Computed values

We ran LC-ωPBE-D3(BJ)/SMD//B3LYP-D4 on Si–Ge bond oxidation by aqueous H2O2/HCl in the SiH2(GeH3)-GeH3 cluster model of SiGe (3 additional explicit water molecules, 1 M preassociated etchant, single-step oxidation) (remark: this method missed its lab check; ωB97M-V's barriers for Ge and SiGe are far above those from measured etch rates) and found that its Gibbs energy barrier at 25 °C (largest rise from the reactants or any minimum reached first) is 162.2 kJ/mol and its log10 of the Eyring rate per bond in s⁻¹ (25 °C, 1 mol/L of preassociated etchant) is -15.6. When the aqueous cleavage of the In-N bond of In(OH)2(H2O)-NHIn(OH)2(H2O) (a cluster model of InN) by H2O2 (keeping its O-O bond) (3 further explicit waters, etchant at 1 mol/L, a path on which the metal first binds the new group) is calculated with PBE0-D3(BJ)/SMD//B3LYP-D4 (remark: this method missed its lab check; the metal has fewer neighbors than in many solids, so may react far more easily than its film; the metal may hold too few waters; ωB97M-V's barriers on metals are below measured ones; forms with a further bridge, which can be much lower, were left out), the Gibbs energy barrier at 25 °C (largest rise from the reactants or any minimum reached first) is 64.7 kJ/mol and the log10 of the Eyring rate per bond in s⁻¹ (25 °C, 1 mol/L of etchant) is 1.5. When the aqueous cleavage of the Si-O bond of Si(C3H7)(OH)2-OSiH3 (a cluster model of a low-k film or a silane's monolayer) by F⁻ (3 additional explicit water molecules, 1 M etchant, associative mechanism) is calculated with PBE0-D3(BJ)/SMD//B3LYP-D4 (remark: this method missed its lab check), the Gibbs energy barrier at 25 °C (largest rise from the reactants or any minimum reached first) is 70.7 kJ/mol and the log10 of the Eyring rate per bond in s⁻¹ (25 °C, 1 mol/L of etchant) is 0.4. When the aqueous cleavage of the Si-O bond of Si(CH=CH2)(OH)2-OSiH3 (a cluster model of a low-k film or a silane's monolayer) by water (helped by H3PO4) (3 additional explicit water molecules, 1 M etchant, direct pathway without an adduct, not the lowest path found) is calculated with PBE0-D3(BJ)/SMD//B3LYP-D4 (remark: this method missed its lab check), the Gibbs energy barrier at 25 °C (largest rise from the reactants or any minimum reached first) is 91.7 kJ/mol. When the aqueous cleavage of the Si-N bond of Si(NH2)2(OH)-NHSiH3 (a cluster model of silicon nitride) by NH2OH (by its O) (microsolvated by 3 extra waters, 1 mol/L etchant, associative route, not the most favorable path found) is calculated with ωB97M-V/SMD//B3LYP-D4 (remark: this method missed its lab check; ωB97M-V's Si-N barriers are far below those from measured etch rates), the Gibbs energy barrier at 25 °C (largest rise from the reactants or any minimum reached first) is 68.1 kJ/mol. When aqueous-phase silicon–oxygen bond cleavage by HF with participation of H3O⁺ in hydrogen silsesquioxane modeled as the SiH2(OSiH3)–OSiH3 cluster (reactants plus 3 explicit H2O, preformed etchant complex conc. 1 M, associative mechanism) is calculated with LC-ωPBE-D3(BJ)/SMD//B3LYP-D4 (remark: this method missed its lab check), the Gibbs energy barrier at 25 °C (largest rise from the reactants or any minimum reached first) is 66.4 kJ/mol and the log10 of the Eyring rate per bond in s⁻¹ (25 °C, 1 mol/L of preassociated etchant) is 1.2. We ran ωB97M-V/SMD//B3LYP-D4 on the aqueous cleavage of the Ga-O bond of Ga(OH)2(H2O)-OGa(OH)2(H2O) (a cluster model of Ga2O3) by oxalic acid (plus 3 explicit H2O, etchant conc. 1 M, route beginning with attachment of the incoming group to the metal) (remark: this method missed its lab check; the metal has fewer neighbors than in many solids, so may react far more easily than its film; the metal may hold too few waters; ωB97M-V's barriers on metals are below measured ones; forms with a further bridge, which can be much lower, were left out) and found that its Gibbs energy barrier at 25 °C (largest rise from the reactants or any minimum reached first) is 60.6 kJ/mol and its log10 of the Eyring rate per bond in s⁻¹ (25 °C, 1 mol/L of etchant) is 2.2. We ran PBE0-D3(BJ)/SMD//B3LYP-D4 on the aqueous oxidation of the Si-Si bond of SiH-Si across the dimer of a nine-atom cage cut from Si(100) and capped with H (a cluster model of silicon) by HO2⁻ (3 additional explicit water molecules, 1 M etchant, stepwise oxidation, alternative to the lowest pathway found) (remark: this method missed its lab check) and found that its Gibbs energy barrier at 25 °C (largest rise from the reactants or any minimum reached first) is 41.6 kJ/mol.